DFT results

Task: estimate the r²SCAN result for Y$_{4}$SeS$_{3}$Te$_{2}$ in C2, monoclinic.
Answer: formation energy -2.16 eV/atom